Computed values

* AlN (P6₃mc), primary knock-on nitrogen atom, wurtzite structure, bonded to 4 Al, 192-atom cell at 0 K, kicked along [0.45 -1 0.55 0.56], 32° from pointing at a bonded neighbour, on a line that passes 1.0 Å from the Al atom 1.6 Å ahead, one trajectory after a recoil of 22.6 eV: HSE06 on r2SCAN geometries (remark: not checked against measurements) energy stored in the relaxed damage 9.24 eV
* HfO₂, primary knock-on oxygen atom, monoclinic baddeleyite structure, axes a < b < c, β = 99°, bonded to 3 Hf, 192-atom cell at 0 K, kicked about 3° off the line of one of its bonds, towards that neighbour, 3° from pointing at a bonded neighbour, 68° from the c axis, on a line that passes 0.1 Å from the Hf atom 2.0 Å ahead, one trajectory after a recoil of 35.7 eV: r²SCAN (remark: not checked against measurements) energy stored in the relaxed damage 4.88 eV
* MgO (Fm3̄m), primary knock-on magnesium atom, bonded to 6 O, 184-atom cell at 0 K, kicked along [0.39 -0.47 -1], 32° from pointing at a bonded neighbour, on a line that passes 1.1 Å from the O atom 1.8 Å ahead, one trajectory after a recoil of 61.6 eV: r²SCAN (remark: not checked against measurements) energy stored in the relaxed damage 9.42 eV
* SiGe (F-43m), recoiling Ge atom, bonded to 4 Si, 144-atom cell at 0 K, kicked along [1 0.08 0.09], 55° from pointing at a bonded neighbour, on a line that passes 1.4 Å from the Si atom 4.4 Å ahead: r2SCAN molecular dynamics (remark: not checked against measurements) energy stored in the relaxed damage (after a recoil of 20.6 eV) 6.86 eV
* Si₂N₂O, primary knock-on nitrogen atom, sinoite structure, axes c < b < a, bonded to 3 Si, 200-atom cell at 0 K, kicked along [0.34 0.45 -1], 51° from pointing at a bonded neighbour, on a line that passes 1.3 Å from the Si atom 1.1 Å ahead, one trajectory after a recoil of 17.2 eV: HSE06 on r2SCAN geometries (remark: not checked against measurements) energy stored in the relaxed damage 9.96 eV
* Al₂O₃, primary knock-on oxygen atom, corundum structure, bonded to 4 Al, 190-atom cell at 0 K, kicked along [1 -0.64 -0.36 -0.5], 54° from pointing at a bonded neighbour, on a line that passes 0.7 Å from the O atom 2.6 Å ahead, one trajectory after a recoil of 32.6 eV: r²SCAN (remark: not checked against measurements) energy stored in the relaxed damage 11.44 eV
* SiC (P63mc), recoiling Si atom, 4H polytype, on one of the polytype's inequivalent sites, bonded to 4 C, 192-atom cell at 0 K, kicked along [1 -0.01 -0.99 -0.23], 4° from pointing at a bonded neighbour, on a line that passes 0.1 Å from the C atom 1.9 Å ahead, one trajectory after a recoil of 20.6 eV: r²SCAN (remark: not checked against measurements) energy stored in the relaxed damage 10.71 eV
* Si₃N₄, primary knock-on nitrogen atom, β-Si3N4 structure, on a threefold axis, bonded to 3 Si, 182-atom cell at 0 K, kicked about 3° off [-1010], 50° from pointing at a bonded neighbour, on a line that passes 1.3 Å from the Si atom 1.1 Å ahead: r2SCAN molecular dynamics (remark: not checked against measurements) energy stored in the relaxed damage (after a recoil of 14.3 eV) 6.24 eV, energy stored in the relaxed damage (after a recoil of 20.6 eV) 8.98 eV, energy stored in the relaxed damage (after a recoil of 22.6 eV) 10.01 eV, energy stored in the relaxed damage (after a recoil of 24.8 eV) 9.68 eV
* Ge (Fd3̄m), primary knock-on germanium atom, bonded to 4 Ge, 144-atom cell at 0 K, kicked about 3° off [110], 37° from pointing at a bonded neighbour, on a line that passes 0.2 Å from the Ge atom 4.0 Å ahead, one trajectory after a recoil of 32.6 eV: PBEsol on r2SCAN geometries (remark: not checked against measurements) energy stored in the relaxed damage 4.60 eV
* SiO₂, primary knock-on oxygen atom, α-quartz structure, bonded to 2 Si, 180-atom cell at 0 K, kicked along [0.1 0.09 -0.19 1], 54° from pointing at a bonded neighbour, on a line that passes 1.3 Å from the Si atom 1.0 Å ahead, one trajectory after a recoil of 15.7 eV: RPBE on r2SCAN geometries (remark: not checked against measurements) energy stored in the relaxed damage 7.64 eV
* C (Fd3̄m), primary knock-on carbon atom, bonded to 4 C, 184-atom cell at 0 K, kicked about 3° off [-1-1-1], 69° from pointing at a bonded neighbour, on a line that passes 0.2 Å from the C atom 4.6 Å ahead: r2SCAN molecular dynamics (remark: not checked against measurements; run without spin, though a magnetic state lies lower) energy stored in the relaxed damage (after a recoil of 32.6 eV) 18.31 eV
* GaAs (F4̄3m), primary knock-on arsenic atom, bonded to 4 Ga, 144-atom cell at 0 K, kicked about 3° off [110], 33° from pointing at a bonded neighbour, on a line that passes 0.2 Å from the As atom 4.0 Å ahead, one trajectory after a recoil of 27.1 eV: r²SCAN (remark: not checked against measurements) energy stored in the relaxed damage 8.78 eV